First-principles data

r²SCAN gives GaAuIr [P4mm, #99] a theoretical band gap of 0.00 eV.